Within HSE06 on r2SCAN geometries, an O atom (bonded to 2 In and 2 Zn; 3.00 Å from the defect) at interstitial H (charge -1; as a hydroxyl; nearest metals Zn at 2.3 Å, Ga at 2.4 Å, Zn at 2.9 Å, In at 2.9 Å and Ga at 3.0 Å) in amorphous 1:2:1 indium-gallium-zinc oxide (remark: such values missed their lab check; a learned potential made the glass; metals trap two of the electrons, and in HSE06 such forms are almost never as stable as charge +1; includes a lasting rearrangement of the glass) is found to have a ¹⁷O QCC (C_Q) of 2.52 MHz.
the reaction CH3C(CH)NCCH2* → CH3CCH* + CH2CN* on Si-terminated CoSi2(111) was studied in harmonic transition-state theory on rev-vdW-DF2 (remark: this method missed its lab check on barriers), where its 200 °C forward rate constant, log10(k/s⁻¹) equals 0.7, its 300 °C forward rate constant, log10(k/s⁻¹) equals 2.8, its 400 °C forward rate constant, log10(k/s⁻¹) equals 4.3 and its log10 of the site-normalized backward rate constant in s⁻¹ at unit coverages, 300 °C equals 3.9.
Within r²SCAN, an O atom (bonded to 4 In; 3.25 Å from the defect) at an O vacancy (charge 0; the missing O was bonded to 2 In and 2 Zn; nearest metals In at 1.6 Å, In at 1.9 Å, Zn at 2.4 Å, Zn at 3.1 Å and Ga at 3.6 Å) in amorphous InGaZnO4 of low density (5.53 g/cm³) (remark: such values missed their lab check; a learned potential made the glass) is found to have a ¹⁷O QCC (C_Q) of -1.10 MHz and an asymmetry parameter of the nuclear quadrupole interaction of 0.87.
A Ga atom (bonded to 5 O at 1.83 to 2.25 Å) in amorphous 2:1:1 indium-gallium-zinc oxide (pristine, quenched model 6) was studied in LAK on r2SCAN geometries (remark: such values missed their lab check; a learned potential made the glass), where its ⁷¹Ga NMR quadrupolar coupling parameter C_Q equals 21.8 MHz.
Within rev-vdW-DF2, Al(C2H5)2Cl(a) → Al(C2H5)2(a) + Cl(a) on the Al-terminated (110) face of Al3Ti (remark: this method missed its lab check; only an estimate, as no saddle converged; the top lies below the separated reactants or products) is found to have an activation energy from the adsorbed reactant of 0.00 eV and an ETS − E(gas-phase reactant) of -1.27 eV.
Within harmonic transition-state theory on optB88-vdW//rev-vdW-DF2, the reaction CH3N(CH3)CHC(CH3)(O)O* → CH3N(CH)CH3* + CH3C(O)O* on Cu(111) (remark: the same calculation in rev-vdW-DF2 missed its lab check on barriers) is found to have a 200 °C forward rate constant, log10(k/s⁻¹) of 8.1, a 300 °C forward rate constant, log10(k/s⁻¹) of 9.0, a 400 °C forward rate constant, log10(k/s⁻¹) of 9.6 and a log10 of the site-normalized backward rate constant in s⁻¹ at unit coverages, 300 °C of 1.8.
A full inhibitor layer of ethanethiol (bound by EtSH + NH2* → C2H5S* + NH3) on NH2/NH-terminated amorphous Si3N4 (4.3 NH2/nm², 4.3 NH/nm²) (surface cell area 1.16 nm², 3.4 molecules nm⁻²) was studied in r2SCAN+rVV10 (remark: one patch of a glass that a learned potential made; the slab has a lower form; this layer may not form), where its slab HOMO energy vs. vacuum equals -5.13 eV and its lowest unoccupied state of the slab, referenced to vacuum equals -1.23 eV.
Within PBEsol on HSE06 geometries, Co in an interstitial position (Co_{i}) in 4H-silicon carbide (4H polytype, charge 0, spin 1/2, about Cs symmetry, nucleus: Si with 4 C at 1.81 to 1.89 Å, 3.79 Å from the atom with the most spin) (remark: this charge is never the stable one; the isotropic part lacks core polarization) is found to have a ²⁹Si a_iso of -17.8 MHz and a b(²⁹Si) (A∥ = a + 2b) of -3.11 MHz.
an O vacancy near the interface of orthorhombic Hf0.5Zr0.5O2(100) on amorphous SiO2 (1.8 Å into the orthorhombic Hf0.5Zr0.5O2 from interface 2, at a site bonded to 1 Hf + 2 Zr) was studied in HSE (remark: one site in one model; this method missed its lab check; includes rebonding), where its total mass-weighted displacement, 0/-2 equals 7.3 amu^½ Å.
H interstitial in amorphous In-Ga-O (In:Ga = 1:2) (S2 (180-atom structural model)) was studied in DD-PBE0 (remark: a learned potential made the glass; not checked against measurements), where its Ec − E(+1/-1) between the ground-state sites of the two charge states (q = -1: hydride only) equals -0.34 eV and its EC − ε(+1/-1) with each charge state at its lowest-energy site equals 0.11 eV.
Within PBEsol on rescaled r2SCAN geometries, a free-standing wire, 1.56 nm across and running along [0001], of molybdenum phosphide (P-6m2) (42-atom Mo21P21 repeat unit) (remark: functionals differ widely on its moments; its moments gain little, and may vanish with more k-points) is found to have a largest local magnetic moment on any atom of 0.00 μ_B.
Within PBEsol + non-self-consistent spin-orbit coupling on rescaled r2SCAN geometries, a freestanding 0.63-nm-thick (110)-oriented thin film of ruthenium aluminide (Pm-3m) (d = 3 ML, current parallel to [1-10], T = 300 K) (remark: not checked against measurements) is found to have a ballistic conductance per unit width of 6.51 G₀/nm, a Sharvin conductance per unit area of 0.799 ×10¹⁵ S/m², a (G_bal/A)/(G_bal/A)_bulk of 0.598 and a σ/σ_bulk in the constant relaxation time approximation with τ = τ_bulk of 0.454.
Interstitial O in HfZrO4 (Pc) (polar orthorhombic phase, Hf and Zr in alternate (001) planes, charge +1, spin 1/2, about C1 symmetry, nucleus: Hf with 7 O at 2.04 to 2.22 Å, 2.14 Å from the atom with the most spin) was studied in PBEsol on HSE06 geometries (remark: this charge is never the stable one), where its spin-up minus spin-down electron count in the atom's Voronoi cell equals -0.002 electrons.
Within ωB97M-V/C-PCM//B3LYP-D4, the aqueous cleavage of the Sn-O bond of Sn(OH)3-OIn(OH)2(H2O) (a cluster model of an oxide of In, Ga, Zn or Sn, such as IGZO or ITO) by H3PO4 (microsolvated by 3 extra waters, 1 mol/L etchant, metal binds the entering ligand first) (remark: this method missed its lab check; the change with temperature is unreliable; the metal has fewer neighbors than in many solids, so may react far more easily than its film; the metal may hold too few waters; ωB97M-V's barriers on metals are below measured ones; forms with a further bridge, which can be much lower, were left out) is found to have a log10 k (Eyring, per bond, k in s⁻¹, 80 °C, 1 M etchant) of 2.9 and a log10 k (Eyring, per bond, k in s⁻¹, 160 °C, 1 M etchant) of 4.7.
The reaction 1/2 H2(g) → H(surface) on initially unpassivated molybdenum (110) surface with hydrogen adsorbed to an areal density of 1.2 atoms/nm² (surface area of 0.84 nm² per cell) was studied in r2SCAN+rVV10 (remark: this method missed its lab check), where its mean reaction energy between zero coverage and this coverage equals -0.80 eV.
Within RPBE//rev-vdW-DF2, IrCl(CO)3 adsorbed on Ir(111) (remark: the same calculation in rev-vdW-DF2 missed its lab check on binding energies) is found to have a harmonic-oscillator adsorption free energy at 10 Pa, 200 °C of -0.13 eV, a harmonic-oscillator adsorption free energy at 10 Pa, 300 °C of 0.16 eV and a harmonic-oscillator adsorption free energy at 10 Pa, 400 °C of 0.45 eV.